We ran LDA on Y2NiF8(110) surface (No. 12) (5.5 Å film) and found that its EA is 4.89 eV.